* ordered PtGe0.5Si0.5 [Pmma], neutral Si vacancy (V(Si)), supercell size: 32 atoms: PBEsol average DOS within approximately ±0.4 eV of the Fermi level 0.198 states/eV per atom
* ordered NiGe0.25Si0.75 [R3], Pd at the Ni position (Pd(Ni)) (next to 1 Ge, 6 Ni and 6 Si), 12.5% Pd doping: rSCAN average DOS within approximately ±0.4 eV of the Fermi level 0.363 states/eV per atom
* W2NiAl5 [P4/mmm]: PBE (remark: doubtful) average DOS within approximately ±0.4 eV of the Fermi level 0.479 states/eV per atom, spin polarisation in the vicinity of the Fermi level -17.82 %
* Ti2SeS [Imm2], Nb substituting for Ti, 1 in 16: PBE (remark: doubtful: the average over energy may be far from the value at the Fermi level itself, and can even change the other way) average DOS within approximately ±0.4 eV of the Fermi level 0.378 states/eV per atom
* PdSi [P213]: PBE average DOS within approximately ±0.4 eV of the Fermi level 0.384 states/eV per atom
* PdTe [P42/m], neutral Te vacancy (V(Te)), supercell size: 32 atoms: PBEsol average DOS within approximately ±0.4 eV of the Fermi level 0.381 states/eV per atom
* Hf2ZrTiN4 [Cmmm]: r2SCAN average DOS within approximately ±0.4 eV of the Fermi level 0.342 states/eV per atom
* B2 IrAl [Pm-3m], Ge at the Al position (Ge(Al)), 12.5% Ge doping: TPSS (remark: doubtful) average DOS within approximately ±0.4 eV of the Fermi level 0.427 states/eV per atom